Computed values

CuEr2Ge4O12 (P-1, triclinic), (121) slab by r²SCAN -> surface energy 0.97 J/m²
Sn$_2$Mg$_2$AsP$_3$ (C2), (11$\bar{1}$) surface plane by r²SCAN+rVV10 -> surface energy 0.87 J/m²
Si$_2$CN$_4$ (Aea2), (100) surface plane by r²SCAN+rVV10 -> ionization potential 6.80 eV
AlCdSbSe (Pmn2$_1$), temperature: 600, bands: hse06, carriers: holes, doping: 19 by strained cells' levels (r²SCAN, without spin-orbit coupling) -> holes' deformation potential 3.0 eV
ZnCoLa$_3$ (C2/m) by phonons alone in r²SCAN, at 300 K -> mean free path of electrons at 300 K 1.9 nm, phonon-limited resistivity at 300 K 177.98 μΩ cm
FeIr6Ga5 (Immm) by r²SCAN -> volume 13.8 Å³ per atom
IrZrHf$_2$N (Cmcm), (001) surface plane by r²SCAN -> surface energy 2.36 J/m²
Al$_5$AgS$_8$ (F$\bar{4}$3m) by r²SCAN -> least Grüneisen parameter of a zone-centre line above 50 cm⁻¹ 0.52, highest zone-centre line's Grüneisen parameter 1.35, highest zone-centre line's slope with pressure 6.93 cm⁻¹ per GPa, highest vibration at Γ, without the longitudinal shift 471 cm⁻¹, highest Raman-active line's slope with pressure 6.93 cm⁻¹ per GPa, bulk modulus under hydrostatic pressure 92 GPa
CaAg4Al8 (I4/mmm), (111) surface by r²SCAN -> surface energy 0.95 J/m²
Lu6WO12 (R-3) by r²SCAN (remark: without LO-TO splitting) -> highest zone-center phonon frequency 802 cm⁻¹
Ta2GaC MAX phase (P63/mmc) by r²SCAN, Reuss's bound at 300 K -> Reuss bulk modulus at 300 K by r2SCAN 202.1 GPa
In$_4$HgTe$_3$ (I$\bar{4}$2m), temperature: 300 by r²SCAN+rVV10 -> share of the heat-carrying phonons' scattering that is by four-phonon collisions at 300 K by the Boltzmann equation in r2SCAN 39.7 %, free path beyond which half of the heat is carried at 300 K by the Boltzmann equation in r2SCAN 2.9 nm
MnFe3O5 (Cmcm) by r²SCAN+U -> density 5.45 g/cm³, energy above competing phases 52 meV/atom
Ca2LaRuO6 (Pc) by r²SCAN (remark: without LO-TO splitting) -> highest zone-center phonon frequency 701 cm⁻¹
Ti$_2$SiC (P6$_3$/mmc) by G0W0@r²SCAN -> lifetime of electrons at 2 eV by G0W0 7.3 fs, inelastic mean free path of electrons at 2 eV by G0W0 2.2 nm, inelastic mean free path of electrons at 5 eV by G0W0 0.5 nm, lifetime of holes at 2 eV by G0W0 12.7 fs, inelastic mean free path of holes at 2 eV by G0W0 4.0 nm
GaCd$_2$AgTe$_4$ (Cm) by r²SCAN+rVV10 -> shear modulus 14 GPa, Young's modulus 38 GPa
Ga$_2$AgAsSe$_2$ (I$\bar{4}$m2) by Boltzmann equation in r²SCAN+rVV10 -> share of the lattice thermal conductivity that is tunnelling between modes at 300 K by the Boltzmann equation in r2SCAN 6.42 %, ratio of the best direction's lattice thermal conductivity to the worst's at 300 K by the Boltzmann equation in r2SCAN 2.91, lattice thermal conductivity in its worst direction at 300 K by the Boltzmann equation in r2SCAN 0.77 W/(m K), mean width of the phonons, as a share of their frequency, at 300 K by the Boltzmann equation in r2SCAN 3.86 %, mean lattice thermal conductivity at 300 K by the Boltzmann equation in r2SCAN 1.75 W/(m K)
Cu2InAlS4 (I-4) by r²SCANh -> static dielectric constant 8.6
Zr3ZnN (Cmcm) by r²SCAN -> volume 17.1 Å³ per atom
Ni$_5$Lu (P6/mmm), (10$\bar{1}$1) surface plane by r²SCAN -> surface energy 2.24 J/m²
RhCa$_2$Sr (Pnma) by r²SCAN -> theoretical band gap 0.00 eV
B31 nickel monosilicide, (012) surface plane, without spin polarization by PBEsol -> surface energy 1.97 J/m²
ZnSrB$_2$O$_5$ (C2), (001) surface plane by r²SCAN -> ionization potential 4.62 eV
Ni$_3$Se$_8$ (R$\bar{3}$) by r²SCAN -> shear modulus 41 GPa, Young's modulus 100 GPa